Computed values

IGZO in No. 10, Zn vacancy adjacent to interstitial H, Ga and Zn ordered in rows, charge 0, spin 1/2, about C1 symmetry, nucleus: O with 2 Ga at 1.86 to 2.11 Å and 2 Zn at 2.03 Å, 2.69 Å from the atom with the most spin by hybrid DFT (HSE06) (remark: this charge is never the stable one) => smallest-magnitude principal value of the ¹⁷O hyperfine tensor 3.44 MHz, ¹⁷O A-tensor eigenvalue of intermediate magnitude 3.67 MHz, ¹⁷O A-tensor eigenvalue of largest magnitude -16.7 MHz, core spin-polarisation contribution to A_iso(¹⁷O) 5.41 MHz
zircon-type hafnium orthosilicate, antisite Si on the Hf sublattice, charge -1, spin 1/2, about C1 symmetry, nucleus: O with 2 Si at 1.65 to 1.75 Å and 1 Hf at 2.35 Å, 1.75 Å from the atom with the most spin by hybrid DFT (HSE06) => smallest-magnitude principal value of the ¹⁷O hyperfine tensor -70.4 MHz, ¹⁷O A-tensor eigenvalue of intermediate magnitude -70.7 MHz, ¹⁷O A-tensor eigenvalue of largest magnitude -93.6 MHz, core spin-polarisation contribution to A_iso(¹⁷O) 4.70 MHz
wurtzite ZnO in P63mc, Cu on Zn's site next to a vacancy of Zn, charge +1, spin 2, about C1 symmetry, nucleus: O with 1 Cu at 1.82 Å and 2 Zn at 1.95 Å, 1.82 Å from the atom with the most spin by hybrid DFT (HSE06) (remark: the ground state is unsure; sensitive to the k-mesh) => smallest-magnitude principal value of the ¹⁷O hyperfine tensor 3.02 MHz, ¹⁷O A-tensor eigenvalue of intermediate magnitude 7.87 MHz, ¹⁷O A-tensor eigenvalue of largest magnitude -37.3 MHz, core spin-polarisation contribution to A_iso(¹⁷O) 14.6 MHz
low quartz (silicon dioxide), Cr on the Si site, charge 0, spin 1, about C2 symmetry, nucleus: O with 1 Si at 1.62 Å and 1 Cr at 1.74 Å, 1.74 Å from the atom with the most spin, mean of 2 alike, the higher in isotropic coupling's size of 2 such by hybrid DFT (HSE06) => smallest-magnitude principal value of the ¹⁷O hyperfine tensor 0.10 MHz, ¹⁷O A-tensor eigenvalue of intermediate magnitude -2.79 MHz, ¹⁷O A-tensor eigenvalue of largest magnitude 8.02 MHz, core spin-polarisation contribution to A_iso(¹⁷O) 2.04 MHz
alpha-Al2O3 in R-3c, Fe on Al's site, charge -2, spin 3/2, about C3 symmetry, nucleus: O with 3 Al at 1.78 to 1.89 Å and 1 Fe at 2.29 Å, 2.29 Å from the atom with the most spin, mean of 3 alike by hybrid DFT (HSE06) => smallest-magnitude principal value of the ¹⁷O hyperfine tensor -9.55 MHz, ¹⁷O A-tensor eigenvalue of intermediate magnitude -10.1 MHz, ¹⁷O A-tensor eigenvalue of largest magnitude -15.2 MHz, core spin-polarisation contribution to A_iso(¹⁷O) 0.82 MHz
monoclinic hafnium dioxide, Ru on the Hf site, charge +2, spin 1, about C1 symmetry, nucleus: O with 1 Ru at 2.03 Å and 3 Hf at 2.22 to 2.35 Å, 2.03 Å from the atom with the most spin by hybrid DFT (HSE06) => smallest-magnitude principal value of the ¹⁷O hyperfine tensor -5.29 MHz, ¹⁷O A-tensor eigenvalue of intermediate magnitude 5.76 MHz, ¹⁷O A-tensor eigenvalue of largest magnitude -15.2 MHz, core spin-polarisation contribution to A_iso(¹⁷O) 4.81 MHz
beta-gallia in No. 12, Fe on the Ga site adjacent to interstitial H, charge +1, spin 5/2, on the Ga site with 6 O at a mean 2.00 Å, about Cs symmetry, nucleus: O with 2 Ga at 1.84 to 1.96 Å and 1 Fe at 1.92 Å, 1.92 Å from the atom with the most spin, mean of 2 alike by hybrid DFT (HSE06) => smallest-magnitude principal value of the ¹⁷O hyperfine tensor -9.37 MHz, ¹⁷O A-tensor eigenvalue of intermediate magnitude -13.6 MHz, ¹⁷O A-tensor eigenvalue of largest magnitude -18.0 MHz, core spin-polarisation contribution to A_iso(¹⁷O) 4.18 MHz
monoclinic zirconium oxide in No. 14, Ti on the Zr site, charge +2, spin 1, about C1 symmetry, nucleus: O with 1 Ti at 1.89 Å and 2 Zr at 2.21 to 2.41 Å, 2.54 Å from the atom with the most spin by hybrid DFT (HSE06) (remark: a lower, rearranged state exists) => smallest-magnitude principal value of the ¹⁷O hyperfine tensor -1.51 MHz, ¹⁷O A-tensor eigenvalue of intermediate magnitude -24.6 MHz, ¹⁷O A-tensor eigenvalue of largest magnitude -50.2 MHz, core spin-polarisation contribution to A_iso(¹⁷O) 20.6 MHz
bixbyite indium sesquioxide, Mn on the In site, charge 0, spin 2, on the In site with 6 O at a mean 2.19 Å, about C2 symmetry, nucleus: O with 3 In at 2.10 to 2.18 Å and 1 Mn at 2.30 Å, 2.3 Å from the atom with the most spin, mean of 2 alike by hybrid DFT (HSE06) => smallest-magnitude principal value of the ¹⁷O hyperfine tensor -8.73 MHz, ¹⁷O A-tensor eigenvalue of intermediate magnitude -9.05 MHz, ¹⁷O A-tensor eigenvalue of largest magnitude -15.6 MHz, core spin-polarisation contribution to A_iso(¹⁷O) 1.48 MHz
sinoite (disilicon dinitride oxide), O vacancy adjacent to the Si vacancy, charge 0, spin 1, about C1 symmetry, nucleus: O with 2 Si at 1.61 to 1.64 Å, 5.21 Å from the atom with the most spin by hybrid DFT (HSE06) (remark: the ground state is unsure) => smallest-magnitude principal value of the ¹⁷O hyperfine tensor -0.97 MHz, ¹⁷O A-tensor eigenvalue of intermediate magnitude -1.08 MHz, ¹⁷O A-tensor eigenvalue of largest magnitude -4.46 MHz, core spin-polarisation contribution to A_iso(¹⁷O) 0.74 MHz
anatase (titania), N on the O site, charge 0, spin 1/2, about C2v symmetry, nucleus: O with 3 Ti at 1.93 to 1.99 Å, 2.75 Å from the atom with the most spin, mean of 4 alike by hybrid DFT (HSE06) (remark: this charge is never the stable one) => smallest-magnitude principal value of the ¹⁷O hyperfine tensor -4.32 MHz, ¹⁷O A-tensor eigenvalue of intermediate magnitude -4.51 MHz, ¹⁷O A-tensor eigenvalue of largest magnitude -21.7 MHz, core spin-polarisation contribution to A_iso(¹⁷O) 4.78 MHz